Simulation summary

r2SCAN meta-GGA predicts that the hcp-Re(0001)/fcc-Rh(111) heterointerface (bottom layer first, strain at most 1.3%, close-packed rows parallel) (remark: an idealized interface) has a net Bader charge per area of the lower Re of 3.0 e/nm² and a net Bader charge per area of the upper Rh of -3.0 e/nm².
r2SCAN meta-GGA gives the (0001)-oriented HCP Re/HCP Ru heterostructure (bottom layer first, strain at most 1%, close-packed rows parallel) (remark: an idealized interface) a net Bader charge per area of the lower Re of 1.7 e/nm² and a net Bader charge per area of the upper Ru of -1.7 e/nm².